Q: What does B3LYP-D4/C-PCM give for Si-Si bond cleavage in Si(OH)F2-SiH3 (a cluster model of silicon) by HF2⁻ in aqueous solution (1 M etchant, 3 more waters treated explicitly, associative channel) (remark: this method missed its lab check)?
A: The Gibbs free energy at 25 °C of the upper point relative to the lower point (points taken from the ωB97M-V barrier) is 72.8 kJ/mol.

Q: What does B3LYP-D4/C-PCM give for Si-O bond breaking by acid hydrolysis (H3O⁺, aqueous) in the Si(OH)3-OSi(OH)3 cluster model of SiO2 (no further explicit waters, etchant at 1 mol/L, associative path) (remark: this method missed its lab check; with so few waters the separated reactants lie too high, so the etchant seems too reactive)?
A: The Gibbs free energy at 25 °C of the upper point relative to the lower point (points taken from the ωB97M-V barrier) is 104.9 kJ/mol.

Task: estimate the B3LYP-D4/C-PCM result for aqueous Ti–N bond cleavage by HF and H3O⁺ in the TiF3-NH2 cluster model of an oxidized titanium nitride surface (1 M pre-complexed etchant, +3 explicit H2O, new metal-ligand bond forms first) (remark: this method missed its lab check; the metal has fewer neighbors than in many solids, so may react far more easily than its film; the metal may hold too few waters; ωB97M-V's barriers on metals are below measured ones).
Answer: Gibbs free energy at 25 °C of the upper point relative to the lower point (points taken from the ωB97M-V barrier) 60.2 kJ/mol

Q: What does B3LYP-D4/C-PCM give for Zr-O bond breaking by HF(aq) plus H3O⁺(aq) in ZrO2 modeled as a ZrF3-OZr(OH)3 cluster (1 M pre-complexed etchant, +3 explicit H2O, new metal-ligand bond forms first) (remark: this method missed its lab check; the metal has fewer neighbors than in many solids, so may react far more easily than its film; the metal may hold too few waters; ωB97M-V's barriers on metals are below measured ones; forms with a further bridge, which can be much lower, were left out)?
A: The Gibbs free energy at 25 °C of the upper point relative to the lower point (points taken from the ωB97M-V barrier) is 55.2 kJ/mol.